1. CaIr2Si2 (space group P4/nmm), (100) surface: r2SCAN meta-GGA work function Φ 4.08 eV
2. rhombohedral TiV2C2 (space group R-3m, No. 166), (01-18) surface: DFT-LDA work function Φ 4.24 eV
3. cubic KCu3O4 (space group Pm-3n, No. 223), (110) surface: r2SCAN+U+rVV10 work function Φ 5.77 eV
4. monoclinic TaW2Co2NiB3 (space group P21/c, No. 14), (010) surface, spin polarization neglected: r2SCAN meta-GGA work function Φ 4.66 eV
5. hexagonal MgPt2Si (space group P63/mmc, No. 194), (10-11) surface: r2SCAN meta-GGA work function Φ 4.11 eV
6. orthorhombic La3RhC4 (space group Immm, No. 71), (010) surface: r2SCAN+rVV10 work function Φ 2.77 eV
7. cubic Zr2TaGa (space group Fm-3m, No. 225), (111) surface: r2SCAN meta-GGA work function Φ 3.63 eV
8. cubic ScMgPt2 (space group Fm-3m, No. 225), (331) surface: r2SCAN meta-GGA work function Φ 3.98 eV
9. Sr3La2Pb3 (space group P63/mcm), (0001) surface: r2SCAN meta-GGA work function Φ 2.49 eV
10. rhombohedral Zr2VAl3 (space group R-3m, No. 166), (02-21) surface: r2SCAN meta-GGA work function Φ 3.72 eV
11. monoclinic BiAlS2 (space group P2/c, No. 13), (11-1) surface: r2SCAN meta-GGA work function Φ 4.46 eV
12. tetragonal Zr3P (space group P42/n, No. 86), (001) surface: r2SCAN meta-GGA work function Φ 3.75 eV
13. L12 Ni3Si, (221) surface, spin polarization neglected: r2SCAN meta-GGA work function Φ 4.72 eV
14. tetragonal HfZn2Al (space group P4/mmm, No. 123), (112) surface: r2SCAN meta-GGA work function Φ 4.12 eV
15. tetragonal PaV2Si2C (space group P4/mmm, No. 123), (102) surface: r2SCAN meta-GGA work function Φ 3.73 eV
16. ThNi3 (space group Pmma), (012) surface, no spin: r2SCAN+rVV10 work function Φ 3.80 eV
17. monoclinic Nd5NSe4 (space group P21/m, No. 11), (10-3) surface: r2SCAN meta-GGA work function Φ 2.86 eV
18. monoclinic SrHf2ZrN4 (space group P2/m, No. 10), (111) surface: r2SCAN meta-GGA work function Φ 1.50 eV
19. Zr2W3Re (space group R-3m), (12-32) surface: r2SCAN meta-GGA work function Φ 3.85 eV
20. TbRu2P (space group Pnma), (201) surface: r2SCAN meta-GGA work function Φ 3.65 eV
21. hexagonal Zr3Nb2Ga3C (space group P63/mcm, No. 193), (0001) surface: r2SCAN meta-GGA work function Φ 3.59 eV
22. cubic NiGe2 (space group Fm-3m, No. 225), (111) surface, spin polarization neglected: r2SCAN meta-GGA work function Φ 4.55 eV
23. monoclinic RhGeRuTe3 (space group P21, No. 4), (101) surface: r2SCAN+rVV10 work function Φ 4.79 eV
24. cubic Nb2VAl (space group Fm-3m, No. 225), (331) surface: r2SCAN+rVV10 work function Φ 4.30 eV
25. Heusler Ni2ZrSn, (111) surface, spin polarization neglected: r2SCAN meta-GGA work function Φ 4.66 eV
26. CaF2-type NiSi2, (110) surface, spin polarization neglected: GGA-PBEsol work function Φ 4.65 eV [experimental value: NiSi2 (Fm-3m): work function 5.03 eV]
27. CsTi3Bi5 (space group P6/mmm), (0001) surface: r2SCAN+rVV10 work function Φ 2.40 eV
28. rhombohedral ThHf2ZrN4 (space group R-3m, No. 166), (0001) surface: r2SCAN meta-GGA work function Φ 3.23 eV
29. tetragonal NaZr2Nb2Ge2O (space group P4/nmm, No. 129), (001) surface: GGA-PBEsol work function Φ 1.74 eV
30. VN (space group P63/mmc), (10-10) surface: r2SCAN meta-GGA work function Φ 3.58 eV [experimental value: VN (Fm-3m): work function 3.56 eV]
31. monoclinic FeCoP2 (space group P21/m, No. 11), (101) surface, spin polarization neglected: r2SCAN meta-GGA work function Φ 5.36 eV
32. orthorhombic MoAlGe (space group F222, No. 22), (011) surface: r2SCAN meta-GGA work function Φ 4.44 eV